Computed values

Chromium incorporated on the niobium sublattice (Cr_Nb) in Nb4N3 (I4/mmm, No. 139) (most stable of the symmetry-inequivalent sites) was studied in r2SCAN meta-GGA, where its Bader charge of Cr equals 1.25 e, its magnetic moment of Cr equals 2.52 μB, its relaxation volume equals -2.8 Å³ and its shortest Cr-N distance equals 2.11 Å.
Cr on Hf's site in HfB2 (P6/mmm) was studied in r2SCAN meta-GGA, where its Bader charge of Cr equals 1.06 e, its magnetic moment of Cr equals 2.66 μB, its relaxation volume equals -3.5 Å³, its shortest Cr-B distance equals 2.49 Å and its shortest Cr-Hf distance equals 3.12 Å.
Cr_i diffusion in columbium carbide (Fm-3m, No. 225) was studied in r2SCAN meta-GGA, where its Bader charge of Cr (at the transition state) equals 0.73 e, its magnetic moment of Cr (at the transition state) equals 0 μB, its relaxation volume (at the transition state) equals 17.5 Å³, its shortest Cr-C distance (at the transition state) equals 1.85 Å and its shortest Cr-Nb distance (at the transition state) equals 2.02 Å.
A chromium interstitial (Cr_i) in hafnium(IV) carbide (Fm-3m, No. 225) was studied in r2SCAN meta-GGA, where its Bader charge of Cr equals 0.90 e, its magnetic moment of Cr equals 0 μB, its relaxation volume equals 19.9 Å³, its shortest Cr-C distance equals 1.89 Å and its shortest Cr-Hf distance equals 2.39 Å.